Calculated properties

[r²SCAN+rVV10] β-Si₃N₄(0001) with 6.0 NH₂/nm² and 6.0 NH/nm², band of the Si-N stretch of NH2 bonded to Si (2 modes per cell) at the reacting site after the step N-H* + Mo(NtBu)2(NMe2)2 → N-Mo(NtBu)2(NMe2)* + HNMe2, 1.5 nm² cell (remark: the product may have lower forms): mean bond length ⟨r⟩ of the stretching bonds = 1.722 Å, longitudinal Cartesian force constant between the bonded atoms = 20.7 eV/Å², portion of the band attributable to the stated motion = 77 %
[r²SCAN+rVV10] amorphous InGaZnO₄ surface with 6.9 OH groups per nm², band of the C-C stretch of CH3 bonded to C (mixed with the rock of CH3 bonded to C; the higher in wavenumber of 2 such; one mode per cell) at the reacting site before the step O-AlMe(OiPr)* + H2O → O-Al(OH)(OiPr)* + CH4 (earlier: AlMe2(OiPr) monomer binds at O-H and loses Me as CH4), 1.2 nm² cell (remark: one small patch, and a learned potential made the glass): mean bond length ⟨r⟩ of the stretching bonds = 1.516 Å, longitudinal Cartesian force constant between the bonded atoms = 18.8 eV/Å², portion of the band attributable to the stated motion = 58 %
[rev-vdW-DF2] amorphous SiO₂ surface with 4.1 OH groups per nm², band of the Si-O stretch of OH bonded to Si (mixed with the Si-O stretch of O bonded to Hf and Si; the higher in wavenumber of 2 such; one mode per cell) at the reacting site after the step O-H* + O-HfCl3* → (O)2HfCl2* + HCl (earlier: HfCl4 binds at O-H and loses Cl as HCl), 1.5 nm² cell (remark: one small patch, and a learned potential made the glass; the product may have lower forms): mean bond length ⟨r⟩ of the stretching bonds = 1.617 Å
[r²SCAN+rVV10] hydroxylated α-Al2O3(0001), with 15.3 bridging OH per nm², band of the antisymmetric Mo-O stretch of O bonded to two Al and Mo (mixed with the skeletal bend at Al bonded to six O; 2 modes per cell) at the reacting site after the step O-H* + (O)2MoF4* → (O)3MoF3* + HF (earlier: MoF6 binds at O-H and loses F as HF, then the grafted group loses F as HF to another O-H), 1.4 nm² cell (remark: the product may have lower forms): mean bond length ⟨r⟩ of the stretching bonds = 1.837 Å, longitudinal Cartesian force constant between the bonded atoms = 19.5 eV/Å²
[rev-vdW-DF2] hydroxyl-terminated monoclinic HfO₂(1̄11) with 2.3 terminal and 2.3 bridged OH per nm², band of the O-H stretch of hydrogen-bonded OH bonded to two Hf (the higher in wavenumber of 2 such; one mode per cell) at the reacting site after the step O-H* + MoF6 → O-MoF5* + HF, 1.3 nm² cell (remark: other bonds also changed, which the equation doesn't show; the product may have lower forms): mean bond length ⟨r⟩ of the stretching bonds = 0.975 Å
[r²SCAN+rVV10] bare Ir(111) surface, band of the C-C stretch of CH bonded to two C and Pt (mixed with the bend of CH bonded to two C and Pt; the 3rd highest in wavenumber of 3 such; one mode per cell) at the reacting site after the step Pt(MeCp)Me3 → C9H15Pt* + H* (Pt(MeCp)Me3 dissociates at a C-H bond of the ring's methyl), 1.0 nm² cell (remark: the product may have lower forms): mean bond length ⟨r⟩ of the stretching bonds = 1.467 Å, longitudinal Cartesian force constant between the bonded atoms = 21.5 eV/Å², portion of the band attributable to the stated motion = 28 %
[DFT (PBEsol)] bare Al(111) surface, band of the Al-F stretch of F bonded to Al and Mo (mixed with the Mo-F stretch of F bonded to Mo; the higher in wavenumber of 2 such; one mode per cell) at the reacting site after the step MoF6 → MoF5* + F*, 1.1 nm² cell (remark: the product may have lower forms): mean bond length ⟨r⟩ of the stretching bonds = 1.778 Å
[rev-vdW-DF2] bare Ru(0001) surface, band of the symmetric C-H stretch of CH3 bonded to Al (one mode per cell) at the reacting site after the step AlMe3 → AlMe2* + Me*, 1.0 nm² cell (remark: the product may have lower forms): mean bond length ⟨r⟩ of the stretching bonds = 1.103 Å
[r²SCAN+rVV10] H-terminated Si(110) (apart from the reaction site), band of the symmetric As-H stretch of AsH2 bonded to Ge (mixed with the Si-H stretch of SiH bonded to three Si; one mode per cell) at the reacting site after the step AsH3(g) → AsH2* + H* (at two bonded surface atoms (bare Ge and bare Ge)), 1.3 nm² cell (remark: the product may have lower forms): mean bond length ⟨r⟩ of the stretching bonds = 1.521 Å, longitudinal Cartesian force constant between the bonded atoms = 16.8 eV/Å², portion of the band attributable to the stated motion = 52 %
[DFT (PBEsol)] hydroxylated hexagonal La₂O₃(0001) surface with 10.0 OH/nm², band of the Hf-O stretch of OH bonded to Hf and two La (mixed with the skeletal bend at La bonded to eight O; one mode per cell) at the reacting site before the step O-HfCl3* + H2O → O-HfCl2(OH)* + HCl (earlier: HfCl4 binds at O-H and loses Cl as HCl), 1.2 nm² cell (remark: one of several forms of this termination): mean bond length ⟨r⟩ of the stretching bonds = 2.057 Å